Nb2MnFeIr2Al2 (#115), (001)-plane biaxial strain: -0.75% | r²SCAN | volume per atom 14 A^3/atom
rocksaline MgWN2 | OFR2 | volume per atom 10 A^3/atom
CaSr3Pd (#107) | AM05 | volume per atom 42 A^3/atom
MoSn2S2Se4 (#156) | rev-vdW-DF2 | volume per atom 23 A^3/atom
Ni3O4 (#65) | PET-OMAD-S (machine-learned potential) | volume per atom 9 A^3/atom
Ta6WMo (I4/mmm), +0.5% biaxial strain in the (110) plane | PET-OMAD-S (machine-learned potential) | volume per atom 17 A^3/atom
Co4CuSe8 (#216), (111)-plane biaxial strain: -1% | PET-OMat-S (machine-learned potential) | volume per atom 19 A^3/atom
LaPtAlO6 (P312), -3% biaxial strain in the (10-10) plane | GGA-PBEsol | volume per atom 12 A^3/atom
TeAsI (#11) | rev-vdW-DF2 | volume per atom 33 A^3/atom
ZrTi3Co2Ni2Ge4 (#6), under 6 GPa | r2SCAN+rVV10 | volume per atom 14 A^3/atom
Ce2IrGe (#11) | GGA-PBEsol | volume per atom 23 A^3/atom
Ni3Pt4Cu (P4/mmm), at 10 GPa | r²SCAN (remark: doubtful) | volume per atom 13 A^3/atom
SrCaY4O8 (#216) | GGA-PBEsol | volume per atom 16 A^3/atom
K2NaSmCl6 (Fm-3m) | GGA-PBEsol | volume per atom 30 A^3/atom
GaIn3AlN5 (#160) | HSE | volume per atom 14 A^3/atom
Hf2ZrSnS8 (#12) | SevenNet-l3i5+D3(BJ) (machine-learned potential) | volume per atom 22 A^3/atom